First-principles data

## 4H-carborundum, Ni replacing C, site 2a, first coordination shell 4 × Si, average site–Si distance 1.89 Å
DD-RSH-CAM results
remark: a charge may not be stable; this method missed its lab check
lower limit of the stable charge states: -2 e

## cubic ordered InAs0.25P0.75 (P-43m, cubic), B interstitial defect, alloy with ordered site occupancies
DD-RSH-CAM results
remark: a lower state may be missing; this method missed its lab check
lower limit of the stable charge states: 0.00 e

## monoclinic diarsenic triselenide (C2/m, monoclinic), Sb replacing Se, 4i Wyckoff site, 3 As neighbours, mean distance 2.58 Å
r2SCAN+rVV10 with HSE06 band edges results
remark: this method missed its lab check
lower limit of the stable charge states: -1 e

## hexagonal lanthanum sesquioxide (P-3m1, trigonal), vanadium replacing La
r2SCAN with HSE06 band edges results
remark: a charge may not be stable; a further charge may be stable; this method missed its lab check
lower limit of the stable charge states: -4 e